Calculated properties

With r2SCAN-D4//ωB97X-D3(BJ), we obtain for the gas-phase dissociative electron attachment e⁻ + GaHMe → GaH⁻ + CH3 (remark: not checked against measurements) a 0 K thermochemical limit for the reaction of 1.21 eV. Calculations on the gas-phase dissociative ionization e⁻ + Ge(allyl)Me3 → GeMe3 + allyl⁺ + 2 e⁻ with B2GP-PLYP-D3(BJ)//ωB97X-D3(BJ) (remark: not checked against measurements) yield a 0 K thermochemical limit for the reaction of 10.79 eV.